Calculations on an indium-on-silicon substitution (In$_{\mathrm{Si}}$) in monoclinic SiP$_2$O$_7$ (silicon pyrophosphate) (space group P2$_1$/c, monoclinic) (substituted fraction x = 1/4) with DFT (r2SCAN) yield a total magnetization of the cell of 1 μ_B and a maximum atom-resolved spin moment of 0.111 μ_B.

With DFT (r2SCAN), we obtain for Fe substituting for Ga in Ti2GaC MAX phase (space group P63/mmc) (1 in 8) (remark: doubtful) a total magnetization of the cell of 1.475 μ_B.

With hybrid DFT (HSE06), we obtain for Ti substituting for La in La2FeZnO6 (space group R-3) (1 in 8) a total magnetization of the cell of 17 μ_B and a maximum atom-resolved spin moment of 4.100 μ_B.

With rVV10, we obtain for a ruthenium-on-lead substitution (Ru$_{\mathrm{Pb}}$) in α-lead(II) oxide (space group P4/nmm, tetragonal) (substituted fraction x = 1/16) (remark: doubtful: the cell isn't fully relaxed) a total magnetization of the cell of 2.148 μ_B and a maximum atom-resolved spin moment of 1.425 μ_B.